Computed values

[r2SCAN-D4//ωB97X-D3(BJ)] gaseous GaHCl2, name: dichlorohydridogallium (remark: this method's mean absolute error is over its lab check's limit): vertical ionization energy = 11.16 eV